* R-3c TeO3(01-12) on I4/mmm Ca2ZnN2(001): r²SCAN+rVV10 with HSE06 band edges VBM of the film relative to the substrate -2.71 eV, CBM of the film relative to the substrate -1.16 eV